[PBEsol] Ga4MgLi (P-6m2): rise of pressure for each kelvin at fixed volume and 300 K by PBEsol = 3.45 MPa/K
[r²SCAN+rVV10] dolomite-type BaTi(BO3)2 (R-3): magnetic moment = 0.0 μB per atom